Simulation summary

DFT (PBE) predicts that tetragonal VZrSi in I4/mmm, #139 has a computed E_gap of 0.00 eV. r2SCAN meta-GGA gives hexagonal Pd6MoZr in P6_3/mmc, #194 (metal: Mg, role: anode) a V_avg (vs. Mg, lower cutoff 0.05 V) of 0.22 V, a Mg storage capacity down to 0.05 V of 914 mAh/g and a ΔV/V_0 after Mg uptake to a lower cutoff of 0.05 V of 233 %. r2SCAN meta-GGA gives monoclinic ZnPt2Rh6W in C2/m, #12 a crystal density of 14.71 g/cm3, a cohesive energy E_c of 5.56 eV atom⁻¹ and a density of states at the Fermi energy of 0.83 per eV per atom. r2SCAN meta-GGA predicts that rhombohedral zinc(II) chloride in R-3m, #166 has a computed E_gap of 5.00 eV. r2SCAN meta-GGA gives monoclinic CrCoNd2O6 in P2_1/c, #14 a formation enthalpy of -2.83 eV atom⁻¹. r²SCANh predicts that InAlP2 in Pna21 has a formation enthalpy of -0.58 eV atom⁻¹. r2SCAN meta-GGA gives orthorhombic CuPb2F6 in Cmce, #64 a transport spin polarization for the optimal current direction of 0.0 %, a max. AM spin splitting of 0.00 eV, an average altermagnetic (AM) splitting of opposite-spin bands of 0.000 eV and an altermagnetic (AM) stabilisation energy ΔE = min(E_non-AM) − min(E_AM) of -20.4 meV per magnetic atom. r²SCAN+rVV10 gives trigonal Bi2Pb2Pt3La2 in P3m1, #156 a crystal density of 11.66 g/cm3, a signed distance to the hull of all other phases (positive above) of 78 meV/atom, a cohesive energy E_c of 4.99 eV atom⁻¹ and a density of states at the Fermi energy of 0.37 per eV per atom.